Compound  Symmetry  System  Method  Remark  Highest phonon wavenumber at q = 0 (without LO–TO splitting) [cm^-1]
RbK2ReO4  #82  (001) biaxial strain, ε = +1.6%  LC-ωPBE  without LO-TO splitting  904
PtAu2Cu  #65  -  PBEsol  without LO-TO splitting  203
YRh2PtB  #123  -  r2SCAN  without LO-TO splitting  578
InGa2BSb3P  #8  (010) biaxial strain, ε = -1%  r2SCAN  without LO-TO splitting  579
BaLu2As2  #139  -  PET-MAD-S 1.6 (machine-learned potential)  without LO-TO splitting  162
LiSrAs  P4/nmm  -  GAM  without LO-TO splitting  379
ordered Si0.5Ge0.125Sn0.375  #160  -  r2SCAN  without LO-TO splitting  450
Au2HgSiSSe3  #8  cell parameters taken from Ag2HgSiSSe3  r2SCAN  without LO-TO splitting  476
Cs2TlInBr4  #10  -  PBEsol  without LO-TO splitting  90
La2NiCu  Amm2  -  MACE-MPA-0 (machine-learned potential)  without LO-TO splitting  136
Au3Ag  Pmm2  -  HSE06  without LO-TO splitting  151
Zn3Se2Te  C222  -  PBEsol  without LO-TO splitting  225